First-principles data

non-crystalline InGaZnO₄ formed by cooling at 3 kelvin per picosecond, In atom (bonded to 6 O; to 5 O without the defect; 2.60 Å from the defect) at an O vacancy holding two H (charge +2; as one H on metal and a hydroxyl; the missing O was bonded to 2 In and 1 Ga; nearest metals Ga at 1.9 Å, In at 2.0 Å, In at 2.3 Å, Ga at 3.3 Å and Zn at 3.6 Å) by r²SCAN (remark: such values missed their lab check, which had only other elements; a learned potential made the glass) => ¹¹⁵In C_Q 117 MHz, quadrupole asymmetry parameter η 0.85